{"compound": "ZrRhCuSi2(100) slab", "space_group": "I-4m2", "system": "7.5 Å film", "method": "PBEsol", "calculated band gap [eV]": 0.00}
{"compound": "BiGaSe3(010) slab", "space_group": "P2_1/m", "system": "11.7 Å film", "method": "r2SCAN", "remark": "doubtful: the cells may differ in a second way, such as a distortion that only some of them made, so their differences needn't come from the stated change", "electron affinity [eV]": 4.15}